Task: estimate the PET-MAD-S 1.6 (machine-learned potential) result for MgCdZn2S4 (space group Pm) (+1.5% equibiaxial strain in (001)).
Answer: strain-induced change in total energy 3.357 meV atom⁻¹ and mean in-plane stress σ_∥ (positive = tensile) 1.645 GPa

Q: What does optB88-vdW give for C-type Lu2Si2O7 (+2% equibiaxial strain in (001))?
A: The average electron effective mass is 0.49 m_e.

Q: What does DFT-PBEsol give for TaReMo2P4 (space group Pmm2) (+1% biaxial strain in the (001) plane)?
A: The average DOS within approximately ±0.2 eV of the Fermi level is 0.403 states/eV per atom.

Q: What does DFT-PBEsol give for ordered Ta0.5Nb0.5Sb (space group Imm2)?
A: The bulk modulus B is 143 GPa.

Task: estimate the DFT-PBE result for WMo2 (space group Fmmm) (+1% uniaxial strain along [010]).
Answer: unit-cell edge length a 3.162 Å, b lattice parameter 4.531 Å, lattice parameter c 13.40 Å, volumetric mass density 13.00 g/cc, mean NN distance 2.733 Å and distance from tungsten to the closest atom in its first coordination shell 2.739 Å

Q: What does DFT-PBE give for In4BN3As2 (space group R3m)?
A: The computed band-gap energy is 0.00 eV.

Task: estimate the CHGNet 0.3.0 (machine-learned potential) result for NbMoC2 (space group Pmm2) (-0.5% equibiaxial strain in (001)).
Answer: strain-induced change in total energy 0.526 meV atom⁻¹ and mean in-plane stress σ_∥ (positive = tensile) -1.789 GPa

Task: estimate the DFT-PBE result for La2Al3In (space group Pmm2) (+1% biaxial strain in the (001) plane).
Answer: average DOS within approximately ±0.2 eV of the Fermi level 0.527 states/eV per atom